Task: estimate the HSE06 on r²SCAN geometries result for a metal with a share of the trapped electrons at interstitial H (charge -1; with two electrons trapped on metals) in amorphous InGaZnO_x (In/Ga/Zn molar ratio 2/1/2) (remark: such values missed their lab check, which had only other elements; a learned potential made the glass; most sites may ionize in a larger cell; some sites aren't minima in HSE06; most sites include a lasting rearrangement of the glass; most sites are probably less stable than at charge +1).
Answer: absolute value of C_Q(¹¹⁵In), averaged over the 9 sites with 5-fold oxygen coordination 262 MHz

Q: What does LAK on r²SCAN geometries give for the metal atom (of those within 4 Å) whose 1s level changes most at interstitial H (charge +1) in amorphous InGaZnO_x (In/Ga/Zn molar ratio 5/1/6) (remark: such values missed their lab check, which had only other elements; a learned potential made the glass; some sites include a lasting rearrangement of the glass)?
A: The average absolute ¹¹⁵In quadrupole coupling constant C_Q over 13 sites occupied by In is 222 MHz, the minimum magnitude of the ¹¹⁵In quadrupolar coupling constant C_Q over 13 In sites is 124 MHz, the highest absolute value of C_Q(¹¹⁵In) across 13 sites occupied by indium is 338 MHz and the ¹¹⁵In C_Q magnitude std. dev. (1σ, 13 In sites) is 62 MHz.

Task: estimate the LAK on r²SCAN geometries result for a metal with a share of the trapped electrons at an O vacancy (charge 0) in amorphous indium-zinc oxide (1:5 In:Zn) (remark: such values missed their lab check, which had only other elements; a learned potential made the glass; some sites may ionize in a larger cell; some sites include a lasting rearrangement of the glass).
Answer: average absolute ¹¹⁵In quadrupole coupling constant C_Q over 11 sites occupied by In 209 MHz, minimum magnitude of the ¹¹⁵In quadrupolar coupling constant C_Q over 11 In sites 76 MHz, highest absolute value of C_Q(¹¹⁵In) across 11 sites occupied by indium 354 MHz, ¹¹⁵In C_Q magnitude std. dev. (1σ, 11 In sites) 100 MHz, absolute value of C_Q(¹¹⁵In), averaged over the 5 sites with 3-fold oxygen coordination 291 MHz and absolute value of C_Q(¹¹⁵In), averaged over the 5 sites with 4-fold oxygen coordination 144 MHz

Task: estimate the HSE06 on r²SCAN geometries result for a metal with a share of the trapped electrons at an O vacancy holding one H (charge -1; with two electrons trapped on metals) in amorphous In-Ga oxide (In:Ga = 2:1) (remark: such values missed their lab check, which had only other elements; a learned potential made the glass; most sites may ionize in a larger cell; some sites aren't minima in HSE06; some sites include a lasting rearrangement of the glass; most sites are probably less stable than at charge +1).
Answer: absolute value of C_Q(¹¹⁵In), averaged over the 13 sites with 4-fold oxygen coordination 240 MHz and absolute value of C_Q(¹¹⁵In), averaged over the 4 sites with 5-fold oxygen coordination 289 MHz

Task: estimate the LAK on r²SCAN geometries result for the nearest metal to an H on metal at an O vacancy holding two H (charge 0) in amorphous InGaZnO_x (In/Ga/Zn molar ratio 1/1/2) (remark: such values missed their lab check, which had only other elements; a learned potential made the glass; some sites include a lasting rearrangement of the glass).
Answer: average absolute ¹¹⁵In quadrupole coupling constant C_Q over 7 sites occupied by In 333 MHz, minimum magnitude of the ¹¹⁵In quadrupolar coupling constant C_Q over 7 In sites 188 MHz, highest absolute value of C_Q(¹¹⁵In) across 7 sites occupied by indium 503 MHz and ¹¹⁵In C_Q magnitude std. dev. (1σ, 7 In sites) 110 MHz

Q: What does HSE06 on r²SCAN geometries give for a metal with a share of the trapped electrons at an O vacancy holding one H (charge -1; with two electrons trapped on metals) in amorphous In-Zn oxide (In:Zn = 5:1) (remark: such values missed their lab check, which had only other elements; a learned potential made the glass; most sites may ionize in a larger cell; some sites aren't minima in HSE06; most sites are probably less stable than at charge +1)?
A: The average absolute ¹¹⁵In quadrupole coupling constant C_Q over 21 sites occupied by In is 259 MHz, the minimum magnitude of the ¹¹⁵In quadrupolar coupling constant C_Q over 21 In sites is 164 MHz, the highest absolute value of C_Q(¹¹⁵In) across 21 sites occupied by indium is 440 MHz, the ¹¹⁵In C_Q magnitude std. dev. (1σ, 21 In sites) is 73 MHz, the absolute value of C_Q(¹¹⁵In), averaged over the 5 sites with 3-fold oxygen coordination is 306 MHz and the absolute value of C_Q(¹¹⁵In), averaged over the 12 sites with 4-fold oxygen coordination is 229 MHz.

Q: What does LAK on r²SCAN geometries give for the nearest metal to an H on metal at an O vacancy holding one H (charge -1; with two electrons trapped on metals) in InGaZnO4 in the amorphous state (remark: such values missed their lab check, which had only other elements; a learned potential made the glass; most sites may ionize in a larger cell; some sites include a lasting rearrangement of the glass; most sites are probably less stable than at charge +1)?
A: The average absolute ¹¹⁵In quadrupole coupling constant C_Q over 16 sites occupied by In is 292 MHz, the minimum magnitude of the ¹¹⁵In quadrupolar coupling constant C_Q over 16 In sites is 92 MHz, the highest absolute value of C_Q(¹¹⁵In) across 16 sites occupied by indium is 448 MHz, the ¹¹⁵In C_Q magnitude std. dev. (1σ, 16 In sites) is 89 MHz, the site-averaged ¹¹⁵In quadrupolar coupling magnitude abs(C_Q) over 7 sites bonded to 4 O and 1 H is 273 MHz and the site-averaged ¹¹⁵In quadrupolar coupling magnitude abs(C_Q) over 7 sites bonded to 5 O and 1 H is 279 MHz.

Task: estimate the DFT-r2SCAN result for the nearest metal to an H on metal at an O vacancy holding two H (charge 0) in amorphous indium-gallium oxide (1:1 In:Ga) (remark: such values missed their lab check, which had only other elements; a learned potential made the glass; some sites include a lasting rearrangement of the glass).
Answer: average absolute ¹¹⁵In quadrupole coupling constant C_Q over 7 sites occupied by In 266 MHz, minimum magnitude of the ¹¹⁵In quadrupolar coupling constant C_Q over 7 In sites 173 MHz, highest absolute value of C_Q(¹¹⁵In) across 7 sites occupied by indium 442 MHz and ¹¹⁵In C_Q magnitude std. dev. (1σ, 7 In sites) 97 MHz